DFT results

Q: What does DFT (PBEsol) give for Mg3Sn (Cmmm)?
A: The atomic volume is 22.7 A^3/atom.

Task: estimate the AM05 result for a neutral Si vacancy defect (v_Si) in beta-silicon nitride (P63/m) (28-atom host supercell, Si-rich regime) (remark: doubtful: it includes the strain energy of another functional's geometry).
Answer: formation energy E_f 11.64 eV

Task: estimate the DFT (PBE) result for Ge3C5 (P-43m).
Answer: empirically predicted hardness HV 26.63 GPa, speed of sound (longitudinal, polycrystalline) 8.902 km/s, transverse sound velocity vt of the polycrystalline aggregate 5.631 km/s and θD from the mean sound velocity 845.7 K

Q: What does LAK give for W substituting for Ti in TiNbAlC (P-3m1) (1 in 8) (remark: doubtful: it includes the strain energy of another functional's geometry)?
A: The energy of substitution is 0.88 eV.

Q: What does DFT (PBEsol) give for WSiC2 (P63mc)?
A: The lattice constant a is 3.084 angstrom and the cell length c is 11.22 angstrom.

Task: estimate the PET-OMAD-S+D3(BJ) (machine-learned potential) result for a neutral Cu vacancy defect (v_Cu) (site 3 of 4) in AgCu7O4 (P2/m) (supercell size: 24 atoms, reference: pure elements).
Answer: formation energy E_f 0.23 eV

Q: What does DFT (PBEsol) give for Ni3RhCu2Al2 (Fmm2)?
A: The atomic volume is 11.8 A^3/atom.

Q: What does r2SCAN+rVV10 give for a neutral Sn-on-Ge antisite (site 2 of 4) in SnGe4SeTe4 (Cm) (30-atom cell, from the pure elements)?
A: The formation energy E_f is -0.37 eV.

Task: estimate the r2SCAN meta-GGA result for a (10-11) film of CaZn2Sb2 (about 14 Å thick).
Answer: electron affinity (EA) 3.52 eV

Q: What does DFT (PBE) give for a neutral S vacancy defect (v_S) (site 2 of 4) in Hf3ZrS8 (P-3m1) (supercell of 36 atoms)?
A: The theoretical gap between the highest occupied and lowest unoccupied levels is 0.000 eV.

Task: estimate the PET-MAD-S 1.6+D3(BJ) (machine-learned potential) result for ZrSn2PtSe8 (P2/m).
Answer: atomic volume 25.2 A^3/atom

Task: estimate the PET-OMat-S (machine-learned potential) result for the (110) facet of CoFe (Pm-3m) (7.8 Å thin film).
Answer: surface energy γ 2.32 J m-2